NbTaSi3C5 in No. 156 by PBEsol → density of states within about 0.4 eV of the Fermi energy 0.271 states/eV per atom
TiPdNiGa in No. 216, neutral Ni on the Ti site (Ni_Ti), 32-atom cell by r²SCAN → density of states within about 0.4 eV of the Fermi energy 0.750 states/eV per atom
Rh8Pd in I4/mmm, neutral Pd-on-Rh antisite (next to 2 Pd and 10 Rh), 27-atom cell by r2SCAN+D3(BJ) → density of states within about 0.4 eV of the Fermi energy 1.438 states/eV per atom
Y4GaN3 in No. 194, neutral Ga on the Y site (Ga_Y) (6-fold site), 48-atom cell by LDA → density of states within about 0.4 eV of the Fermi energy 0.322 states/eV per atom
Pt2Al3 in No. 164 by r2SCAN+SOC → density of states within about 0.4 eV of the Fermi energy 0.178 states/eV per atom
Ta4B3Sn in P63/mmc, neutral Sn-on-Ta antisite (6-fold site), 48-atom cell by TASK → density of states within about 0.4 eV of the Fermi energy 0.238 states/eV per atom
ordered TaMoSe3.5Te0.5 in No. 6 by LDA → density of states within about 0.4 eV of the Fermi energy 0.583 states/eV per atom
La2PtPdAsP in No. 8 by WC → density of states within about 0.4 eV of the Fermi energy 0.385 states/eV per atom
TiNb3C2P2 in No. 156 by HSE06 → density of states within about 0.4 eV of the Fermi energy 0.225 states/eV per atom
Ca3Cu4 in No. 148 by rev-vdW-DF2 → density of states within about 0.4 eV of the Fermi energy 0.480 states/eV per atom
ScPt2Si2 in No. 129 by WC → density of states within about 0.4 eV of the Fermi energy 0.471 states/eV per atom
ZnIn2 in No. 225, Hg atom occupying an In lattice site (Hg_In), 1 in 16 by vdW-DF-cx (remark: doubtful) → density of states within about 0.4 eV of the Fermi energy 0.347 states/eV per atom
Ti2Ni in No. 227 by r²SCAN → density of states within about 0.4 eV of the Fermi energy 1.218 states/eV per atom
Ag5Se4 in No. 87, Cu atom occupying an Ag lattice site (Cu_Ag) (6-fold site), 1 in 15 by HSE06 → density of states within about 0.4 eV of the Fermi energy 0.351 states/eV per atom
Ta8Nb5 in No. 2 by HSE06 → density of states within about 0.4 eV of the Fermi energy 1.072 states/eV per atom
Nb2TiC3 in No. 12 by HISS → density of states within about 0.4 eV of the Fermi energy 0.242 states/eV per atom
Zr3S4Te2 in No. 156, neutral vacant S site (Va_S) (site 2 of 4), 36-atom cell by rVV10 → density of states within about 0.4 eV of the Fermi energy 0.377 states/eV per atom
Ba5Sn2Bi in I4/mcm, neutral Sn vacancy, 32-atom cell by r²SCAN → density of states within about 0.4 eV of the Fermi energy 0.565 states/eV per atom
Mg2Au3Ag3 in Immm, Ni substituting for Au (14-fold site), 1 in 12 by PBEsol → density of states within about 0.4 eV of the Fermi energy 0.305 states/eV per atom
PtAg8 in No. 139 by r²SCAN → density of states within about 0.4 eV of the Fermi energy 0.221 states/eV per atom
Ba2Ag4InSn3 in P-4m2, neutral Sn vacancy (5-fold site), 30-atom cell by HSE06 → density of states within about 0.4 eV of the Fermi energy 0.440 states/eV per atom
La2PtPdP2 in P-6m2, neutral La vacancy, 24-atom cell by SG4 → density of states within about 0.4 eV of the Fermi energy 0.371 states/eV per atom
V5CAs3 in No. 193 by LDA → density of states within about 0.4 eV of the Fermi energy 0.887 states/eV per atom
CaMg11Pd in P-1, neutral Pd-on-Mg antisite (next to 2 Ca, 9 Mg and 1 Pd), 26-atom cell by PBEsol → density of states within about 0.4 eV of the Fermi energy 0.484 states/eV per atom